Calculated properties

Within BEEF-vdW on rev-vdW-DF2 geometries, an ordered monolayer of the thiol C11H24OS (R-SH → RS* + ½ H2, R = 11-hydroxyundecyl) on clean W(110) single-crystal surface (3.54 molecules/nm², 1 per cell) (remark: not checked against measurements) is found to have a ΔE_rxn per molecule (vs uncoated surface + gas, negative if favourable) of -2.94 eV and a φ (uncoated substrate) of 5.05 eV.

Within transition-state theory on optB88-vdW//r2SCAN+rVV10, (cyclopentadienyl)tris(dimethylamido)hafnium adsorbed on a full inhibitor layer of 1,2,4-triazole (bound by triazole + NH2* → C2H2N3* + NH3; 3.4 per nm²), less one molecule per cell, on a-Si3N4 with 4.3 NH2/nm² and 4.3 NH/nm² (in-plane cell area 1.16 nm², pressure of the gas 10 Pa) (remark: not checked against measurements; one patch of a glass that a learned potential made; the slab has a lower form; with estimated vibrations) is found to have a log10 θeq of the intact molecule at 250 °C, neglecting reactions of -2.4.

A surface O atom (bonded to H and Ga, and to Ga of the adsorbate; donating an H bond to O; level with the adsorbate-free surface's top heavy atom) beside intact adsorbed GaMe3 on amorphous InGaZnO4 with 6.9 OH per nm² (coverage 0.86 per nm²) was studied in r2SCAN on r2SCAN+rVV10 geometries (remark: one small patch, and a learned potential made the glass; the surface is metastable, as it has a lower form; at best metastable, as a reacted form is lower), where its ground-state partial charge on O from Bader analysis equals -1.31 e and its Bader charge of O with the core hole (hole charge included) equals -0.81 e.

Within harmonic transition-state theory on rev-vdW-DF2, the reaction Mo(C6H6)* + O* → Mo* + cyclo[CH(O)CHCHCHCHCH]* on Mo(110) (remark: this method missed its lab check on barriers; only an estimate, as no saddle converged) is found to have a common logarithm of the rate constant of the forward reaction in s⁻¹ per site, at 200 °C and unit coverages of -8.4, a common logarithm of the rate constant of the forward reaction in s⁻¹ per site, at 300 °C and unit coverages of -4.7, a common logarithm of the rate constant of the forward reaction in s⁻¹ per site, at 400 °C and unit coverages of -2.1 and a log10(k_rev/s⁻¹) at 300 °C, per site at unit coverages of 12.4.